First-principles data

Formula  Symmetry  Case  Method  Remark  Result
α-quartz silicon dioxide  No. 154  nearest-neighbor B_Si–Cu_i pair, net magnetization 1 μB (q = +1), 0 μB (q = 0)  HSE06  -  transition level above valence band (+1/0) 2.74 eV; transition level below conduction band (+1/0) 5.08 eV
amorphous indium gallium zinc oxide with an atomic ratio of In:Ga:Zn = 2:1:2  -  In atom (bonded to 5 O; 3.16 Å from the defect) at interstitial H (charge +1; as a hydroxyl; nearest metals Zn at 2.5 Å, Zn at 2.5 Å, Ga at 2.5 Å, In at 2.7 Å and In at 3.2 Å)  LAK on r2SCAN geometries  such values missed their lab check, which had only other elements; a learned potential made the glass  quadrupole coupling C_Q of ¹¹⁵In -257 MHz
amorphous indium gallium zinc oxide with an atomic ratio of In:Ga:Zn = 4:2:3  -  O atom (bonded to 2 In, 1 Ga and 1 Zn; 3.85 Å from the defect) at an O vacancy holding one H (charge -1; as H on metal; the missing O was bonded to 2 In and 1 Ga; nearest metals In at 1.8 Å, In at 1.8 Å, Ga at 2.1 Å, In at 3.1 Å and Ga at 3.2 Å)  HSE06 on r2SCAN geometries  such values missed their lab check; a learned potential made the glass; it may ionize in a larger cell; metals trap two of the electrons, and in HSE06 such forms are almost never as stable as charge +1  quadrupole coupling C_Q of ¹⁷O 2.56 MHz
a-InGaO (In:Ga = 2:1)  -  Ga atom (bonded to 4 O; 3.91 Å from the defect) at an O vacancy holding two H (charge +2; as one H on metal and a hydroxyl; the missing O was bonded to 1 In and 2 Ga; nearest metals Ga at 1.8 Å, Ga at 2.0 Å, In at 2.6 Å, In at 3.3 Å and In at 3.3 Å)  r2SCAN  such values missed their lab check; a learned potential made the glass; includes a lasting rearrangement of the glass  quadrupole coupling C_Q of ⁷¹Ga 21.3 MHz; field-gradient asymmetry η 0.48
cubic ruthenium monosilicide  No. 221  stretched equally in all directions within (100), thickness unconstrained  RPBE  past the first instability in r2SCAN  mean in-plane true stress (at 8% biaxial strain) 30.4 GPa; mean in-plane true stress (at 10% biaxial strain) 34.3 GPa; mean in-plane true stress (at 12% biaxial strain) 36.5 GPa; mean in-plane true stress (at 14% biaxial strain) 36.9 GPa; mean in-plane true stress (at 16% biaxial strain) 35.7 GPa
(111) BaTiO3/BaSnO3 perovskite SL  -  layering 3/1 (cation planes), stress-free, SG C2, pseudocubic frame with a ≤ b ≤ c, single-domain, 0 K, clamped lattice  r2SCAN+rVV10 with PBEsol's Born charges and ε∞  this method missed its lab check; a very soft mode makes the permittivity uncertain normal to the layers; functionals disagree on whether it's polar; the cell is polar, so this may be a frozen ferroelectric's response  lowest principal static permittivity 56.0; middle principal static permittivity 57.9; highest principal static permittivity 730
magnesia  -  nearest-neighbor F_O–V_Mg pair, charge 0, spin 1/2, about C4v symmetry, nucleus: Mg with 6 O at 2.01 to 2.23 Å, 2.23 Å from the atom with the most spin  DD-PBE0 on HSE06 geometries  HSE06, which gave the structure, may spread the hole too far  quadrupole coupling eQVzz/h of ²⁵Mg 6.86 MHz; net spin on the atom (in its Voronoi cell) 0.010 electrons
TiO2-terminated (001) surface of tetragonal SrTiO3, bare before adsorbing 7.4 HF per nm²  -  reaction HF(g) → HF(surface, split or whole), lateral cell area of 1.21 nm²  rev-vdW-DF2//r2SCAN+rVV10  not checked against measurements; a rebuilt layer, which a real surface needn't reach  mean reaction energy (from zero up to this coverage) -1.65 eV; mean reaction energy (from 5.0 per nm² up to this coverage) -1.37 eV
hydrolysis of the Si–F bond in Si(SiH3)3–F (a cluster model of halogen-etched silicon) in aqueous solution  -  direct path (no adduct), 1 extra explicit water, pure water  ωB97M-V/C-PCM//B3LYP-D4  this method missed its lab check; the change with temperature is unreliable  log10 of the Eyring rate per bond in s⁻¹ (80 °C, in pure water) -3.8; log10 of the Eyring rate per bond in s⁻¹ (160 °C, in pure water) -2.1
protonolysis reaction WF6 + CH3C(O)OH → W(CH3C(O)O)F5 + HF in the gas phase  -  -  transition-state theory with Eckart tunneling on r2SCAN-D4//ωB97X-D3(BJ) (ωB97X-V for some structures)  the same calculation in ωB97M-V missed its lab check on rates  log10 of the rate constant in cm³ molecule⁻¹ s⁻¹ (100 °C, high-pressure limit) -20.8; log10 of the rate constant in cm³ molecule⁻¹ s⁻¹ (200 °C, high-pressure limit) -19.4; log10 of the rate constant in cm³ molecule⁻¹ s⁻¹ (300 °C, high-pressure limit) -18.5; log10 of the rate constant in cm³ molecule⁻¹ s⁻¹ (400 °C, high-pressure limit) -17.9
3C-silicon carbide  -  Pt_Si center, 3C polytype, charge 0, spin 1, about Cs symmetry, nucleus: C with 3 Si at 1.84 to 1.88 Å and 1 Pt at 2.05 Å, 2.05 Å from the atom with the most spin  PBEsol on HSE06 geometries  the ground state is unsure  isotropic ¹³C hyperfine coupling a 4.20 MHz; axial ¹³C hyperfine coupling b (A∥ = a + 2b) 6.54 MHz; net spin on the atom (in its Voronoi cell) 0.170 electrons
Ru2Al3  I4/mmm  Si migration by the vacancy mechanism, starting from Si on Ru's site and a vacancy of Ru, whose lowest pair has Si moved to Al's site  PBEsol on r2SCAN geometries  not checked against measurements; an upper bound; activation energies built on it missed their lab check  migration barrier (within the (001) plane) 3.19 eV; top of the highest hop in which the guest moves (above the lowest guest-vacancy pair) 2.87 eV
amorphous indium gallium zinc oxide with an atomic ratio of In:Ga:Zn = 2:1:3  -  O atom (bonded to 1 In and 3 Zn; to 1 In and 2 Zn without the defect; 2.96 Å from the defect) at interstitial H (charge -1; as a hydroxyl; nearest metals Zn at 2.3 Å, Zn at 2.3 Å, Zn at 2.5 Å, Zn at 2.6 Å and Zn at 2.8 Å)  r2SCAN  not checked against measurements; a learned potential made the glass; metals trap two of the electrons, and in HSE06 such forms are almost never as stable as charge +1; includes a lasting rearrangement of the glass; without the cell's charged background, about 0.2 eV higher per unit of positive charge; with the core hole its sign may differ  initial-state O 1s binding-energy shift (relative to its element's mean in the defect-free film) -0.33 eV; initial-state O 1s binding-energy shift (relative to the same atom without the defect) 0.42 eV
SiMe3(NHSiMe3) adsorbed on hydroxylated hexagonal La2O3(0001), with 10.0 OH per nm²  -  0.83 intact molecules per nm²  r2SCAN+rVV10  one of several forms of this termination; the surface is metastable, as it has a lower form; a bond of the surface opens  net Bader charge on the adsorbate -0.04 e; vacuum level shift on adsorption 0.37 eV
V_O + 2 H near the a-ZrO2/a-SiO2 interface  -  depth in a-ZrO2 = 1.2 Å, relative to interface 1  HSE06  one site in one model; shallow levels aren't counted; the passivant doesn't stay bonded at the defect; the defect moves or rebonds away from this site; a nearby site is lower; a lower state of another sort isn't counted  stable charge with the Fermi level at the VBM of amorphous ZrO2 4 e; stable charge with the Fermi level at the CBM of amorphous ZrO2 0.00 e
Ge(110) surface with its remaining dangling bonds terminated by H  -  reaction SiCl3* + H* → SiCl2* + HCl(g) (elimination from an adsorbed fragment; the group's Cl leaves with the other site's H) at two bonded surface atoms (Ge-SiCl3 and Ge-H), 1.36 nm² slab cell  HSE06-D3(BJ)//r2SCAN+rVV10  not checked against measurements  reaction energy (to the separated products, at the best site found) 2.39 eV
α-aluminum oxide  No. 167  nearest-neighbor Ge_Al–V_Al pair, charge -1, spin 1/2, about C1 symmetry, nucleus: Ge with 6 O at 1.84 to 1.95 Å, part of the defect, 7.94 Å from the atom with the most spin  r2SCAN on HSE06 geometries  -  quadrupole coupling eQVzz/h of ⁷³Ge -7.46 MHz; net spin on the atom (in its Voronoi cell) 0.000 electrons
Cl-doped γ-InSe (space group R3m), 3.12% Cl on the Se sublattice, 5.3×10²⁰ cm⁻³  -  layered bulk crystal, neutral dopants repeated periodically, site touching 3 In in the upper half of its layer along z, lattice constants of the undoped crystal (r2SCAN+rVV10), SOC excluded  TASK on r2SCAN+rVV10 geometries  not checked against measurements  band velocity relative to the undoped band's (corrected for the array's band folding, at the Fermi surface) 0.92; spectral weight kept by the unfolded band (at the Fermi surface) 88 %; share of the band on Cl (at the Fermi surface) 3.5 %; share of the band on the replaced atom before doping (at the Fermi surface) 1.1 %
a-InGaO (In:Ga = 1:1)  -  In atom (bonded to 5 O; 2.88 Å from the defect) at interstitial H (charge -1; as H on metal; nearest metals Ga at 1.5 Å, Ga at 2.6 Å, Ga at 2.9 Å, In at 2.9 Å and Ga at 3.0 Å)  LAK on r2SCAN geometries  such values missed their lab check, which had only other elements; a learned potential made the glass; usually not the lowest form at this charge; includes a lasting rearrangement of the glass  quadrupole coupling C_Q of ¹¹⁵In 245 MHz
monoclinic HfO2  P21/c  Y on Hf's site next to a vacancy of O, on the O site with 3 Hf neighbours at a mean 2.08 Å, net spin 0 μB at charge -1 and 1 μB at charge -2  HISS  the pair isn't bound at some charges; from an extrapolated curve; such values missed their lab check  relaxation energy (charge -2, from the geometry of charge -1) 0.79 eV; Huang Rhys factor (charge -2, from the geometry of charge -1) 19
conversion of [MoO3(OH)]⁻ and C7H6O3 into [MoO2(C7H4O3)(OH)(H2O)]⁻ in water  -  ligand, in any protonation state: salicylate  r2SCAN-D4/SMD//B3LYP-D4 with no outer waters  not checked against measurements, and ωB97M-V/SMD's mean absolute error on binding constants is 9.3 log units  log10 of the equilibrium constant at 25 °C -1.7
α-germanium monotelluride  No. 160  O_Te center  r2SCAN+rVV10 with HSE06 band edges  spin-orbit coupling matters here, and is left out; this method missed its lab check  transition level above valence band (0/-3) 0.28 eV; transition level below conduction band (0/-3) 0.44 eV
β-silicon nitride  -  nearest-neighbor C_Si–V_N pair, N site in a shell of 3 Si, mean radius 1.74 Å, charge states -2 and -3 with net moments of 1 μB and 0 μB respectively, the -3 state being metastable  r2SCAN  the same atoms are lower as another defect; such energies were too low in their lab check  vertical photoionization energy (electron release from charge -3) 0.87 eV; vertical emission energy if radiative (hole capture at charge -3) 4.12 eV
4H-SiC (space group P6₃mc) with 1.56% of the C atoms replaced by Mg (7.6×10²⁰ cm⁻³)  -  periodic array of neutral dopants, hexagonal site beside 4 Si, at the undoped r2SCAN lattice, site symmetry m, no SOC  TASK on r2SCAN geometries  not checked against measurements; another form is close in energy, and other methods may prefer it  share of the conduction band edge on Mg 1.1 %; spin splitting of the conduction band edge (minority minus majority) 0.066 eV
near-surface outward diffusion of atomic O in the Si-terminated Mo3Si(110) slab  -  subsurface (up to 2.15 Å deep) → surface, most stable site of each, for the weakest-bound O at 10.3 atoms/nm² (7/cell), others still adsorbed  r2SCAN+rVV10 on rescaled rev-vdW-DF2 geometries  not checked against measurements; metastable, as a structure with another adatom moved lies over 1 eV lower; not the effective barrier, as the route passes a lower minimum that would trap the atom  energy of the saddle point relative to the starting site (without zero-point energy) 0.02 eV
O2/monoclinic WO3(001) adsorption system, bare surface  -  0.92 intact molecules per nm²  rev-vdW-DF2//r2SCAN+rVV10  not checked against measurements  adsorption energy (negative if bound) -0.20 eV
gaseous Sn(SH)4  -  name: tetrakis(sulfanyl)tin  G0W0@ωB97X-D3(BJ)//ωB97X-D3(BJ)  not checked against measurements  binding energy of occupied level 8 (counted from the highest, with levels of like energy grouped) 16.4 eV; binding energy of occupied level 9 (counted from the highest, with levels of like energy grouped) 22.5 eV; binding energy of occupied level 10 (counted from the highest, with levels of like energy grouped) 23.4 eV
clean Ru(0001) surface  -  band of the torsion of CH3 bonded to C (the higher in wavenumber of 2 such; one mode per cell) at the reacting site after the step SiH3(NiPr2) → SiH3* + NiPr2*, lateral cell size 1.0 nm²  rev-vdW-DF2  not checked against measurements; the product may have lower forms  infrared intensity (per cell, field normal to the surface) 0.5 km/mol
Al diffusion in bulk bcc Mo  -  -  PBEsol  the same calculation in r2SCAN missed its lab check  energy of the substitutional Al above the most stable state of Al there 0.00 eV; energy of the pair of substitutional Al and a vacancy on Mo sites above the most stable state of Al there 2.89 eV
reaction AlH3(N(CH3)3)* → AlH3* + N(CH3)3* on Al/Cu-terminated η2-CuAl(001) (axes b < c < a)  -  -  harmonic transition-state theory on r2SCAN+rVV10//rev-vdW-DF2  the same calculation in rev-vdW-DF2 missed its lab check on barriers; the saddle has no imaginary mode on a rigid slab  log10 of the forward rate constant in s⁻¹ (200 °C) -1.7; log10 of the forward rate constant in s⁻¹ (300 °C) 1.0; log10 of the forward rate constant in s⁻¹ (400 °C) 2.9; log10 of the backward rate constant in s⁻¹ (300 °C, per site at unit coverages) 2.2; log10 of the reaction probability per collision from the gas (300 °C) 0.0
S-covered Cu(100) at a coverage of 11.8 S atoms/nm², starting from the clean surface  -  lateral cell area of 1.01 nm²  rev-vdW-DF2//r2SCAN+rVV10  a rebuilt layer, which a real surface needn't reach; r2SCAN+rVV10 missed its lab check on level shifts  work function 5.45 eV; change in work function from the unmodified surface 0.70 eV
zinc-blende CdTe  F-43m  interstitial Te, charge 0  r2SCAN  such values missed their lab check, which had only other elements  initial-state Te 3d binding-energy shift from the perfect crystal (mean over 2 atoms 1.4 Å from the defect's centre) -0.21 eV; initial-state Cd 3d binding-energy shift from the perfect crystal (mean over 2 atoms 3.0 Å from the defect's centre) -0.07 eV; initial-state Cd 3d binding-energy shift from the perfect crystal (mean over 2 atoms 3.5 Å from the defect's centre) -0.04 eV; initial-state Te 3d binding-energy shift from the perfect crystal (mean over 2 atoms 4.4 Å from the defect's centre) 0.02 eV; initial-state Te 3d binding-energy shift from the perfect crystal (mean over 2 atoms 4.7 Å from the defect's centre) -0.14 eV; initial-state Te 3d binding-energy shift from the perfect crystal (mean over 2 atoms 4.8 Å from the defect's centre) -0.07 eV